Simulation summary

r²SCAN+SOC run on Ba2SrCaAg (P4/mmm) finished: average DOS within approximately ±0.2 eV of the Fermi level = 0.974 states/eV per atom
DFT (LDA) run on La2Ni3P4 (P-4m2) finished: average DOS within approximately ±0.2 eV of the Fermi level = 0.389 states/eV per atom
TPSS run on Ba2Al3Ag (R-3m) finished: average DOS within approximately ±0.2 eV of the Fermi level = 0.565 states/eV per atom
DFT-r2SCAN run on AlB2As2Sb (Imm2) finished: average DOS within approximately ±0.2 eV of the Fermi level = 0.085 states/eV per atom
DFT-r2SCAN run on AgZr3 (P-6m2) finished: average DOS within approximately ±0.2 eV of the Fermi level = 1.001 states/eV per atom, ⟨v_F⟩ = 3.391 10⁵ m/s, intraband plasma frequency ω_p (isotropic average) = 4.211 eV, unscreened plasma energy in the basal plane = 4.198 eV, c-axis unscreened plasma energy = 4.237 eV, direction-averaged ρλ = 11.47 10⁻¹⁶ Ω m²
WC run on TaNb5 (C2/m) finished: average DOS within approximately ±0.2 eV of the Fermi level = 1.473 states/eV per atom
HSE03 run on PdRh3 (P-6m2) finished: average DOS within approximately ±0.2 eV of the Fermi level = 1.422 states/eV per atom, ⟨v_F⟩ = 3.602 10⁵ m/s
DFT-PBEsol run on LaScPt2Zn (I-4m2), +1.5% isotropic strain within the (001) plane finished: average DOS within approximately ±0.2 eV of the Fermi level = 0.722 states/eV per atom, strain energy per atom = 3.489 meV atom⁻¹, mean in-plane stress σ_∥ (positive = tensile) = 1.814 GPa
HSEsol run on Zr2CoIr3In2 (C222), +3% isotropic strain within the (010) plane finished: average DOS within approximately ±0.2 eV of the Fermi level = 0.214 states/eV per atom, spin polarization near E_F = 55.17 %, highest spin magnetic moment among all atomic sites = 1.758 μB, strain energy per atom = -102.0 meV atom⁻¹, mean in-plane stress σ_∥ (positive = tensile) = 1.095 GPa
rev-vdW-DF2 run on Ir2ZnGa (P4/mmm), keeping the Ir2ZnAl lattice finished: average DOS within approximately ±0.2 eV of the Fermi level = 0.216 states/eV per atom, ⟨v_F⟩ = 9.987 10⁵ m/s
DFT-PBEsol run on ZrTaSi (P4/nmm) finished: average DOS within approximately ±0.2 eV of the Fermi level = 0.446 states/eV per atom, intraband plasma frequency ω_p (isotropic average) = 4.146 eV, unscreened plasma energy in the basal plane = 4.682 eV, c-axis unscreened plasma energy = 2.779 eV, direction-averaged ρλ = 16.59 10⁻¹⁶ Ω m², product of resistivity and electron mean free path in the ab plane = 13.72 10⁻¹⁶ Ω m²
DFT-r2SCAN run on NiCd (Pnma) finished: average DOS within approximately ±0.2 eV of the Fermi level = 0.599 states/eV per atom